| compound | case | method | remark | harmonic wavenumber (intensity-weighted mean) [cm-1] |
|---|---|---|---|---|
| p(2×2) buckled-dimer reconstruction of clean Si(100) | band of the rock of CH3 bonded to Si (mixed with the antisymmetric Si-C stretch of CH3 bonded to Si; the 2nd highest in wavenumber of 3 such; 2 modes per cell) at the reacting site after the step SiMe3Cl → SiMe3* + Cl*, cell area 1.2 nm² | r²SCAN+rVV10 | the product may have lower forms | 739 |